Simulation summary

crystal & case & theory & remark & shortest O(adsorbate)-Ir(surface) bond length [Å] & shortest C(adsorbate)-O(surface) bond length [Å] & largest C-O bond length change upon adsorption [Å] & largest C-F bond length change upon adsorption [Å] & largest change in carbon-carbon bond length on adsorption [Å] \\
\hline
CF3COOH adsorbed on Ir(111), with a quarter layer of O in fcc hollows (2×2) & coverage 0.98 per nm², intact & r²SCAN+rVV10 & at best metastable, as a reacted form is lower in r2SCAN+rVV10; a bond of the surface opens & 2.02 & 1.32 & 0.300 & -0.010 & 0.005 \\